Calculated properties

r2SCAN+U gives Fe6O7 in R3, rhombohedral a magnetic moment of 0.62 μB per atom.
r2SCAN gives Th3Mn2Fe5Co2 in C2/m, monoclinic a largest atomic moment of 3.52 μB, a magnetisation of 0.00 T, a size of the spin polarisation at Fermi level of 0.0 % and a lead of parallel spins over the best other order of -24 meV per magnetic atom.
r2SCAN gives KLiFe2O4 in P-62c, hexagonal a density of 2.99 g/cm³ and a cohesive energy of 4.74 eV/atom.
r2SCAN predicts that MnFeSe2 in Pccm, orthorhombic has a formation energy of -0.61 eV per atom.